We ran BEEF-vdW on NbNi in P2$_{1}$/m, #11 (remark: without LO-TO splitting) and found that its highest zone-center phonon frequency is 244 cm-1.
When W$_{2}$BaS$_{6}$ in C2/m, #12 is calculated with PET-MAD-S 1.6 (machine-learned potential) (remark: without LO-TO splitting), the highest zone-center phonon frequency is 434 cm-1.
When VRuHfSi$_{2}$ in I$\bar{4}$m2, #119 is calculated with HISS (remark: doubtful; without LO-TO splitting), the highest zone-center phonon frequency is 538 cm-1.
When AlP in I4mm, #107 is calculated with GGA-PBEsol (remark: without LO-TO splitting), the highest zone-center phonon frequency is 371 cm-1. In experiments on AlP (F-43m), the zone-centre TO phonon is 54.6 meV (300 K).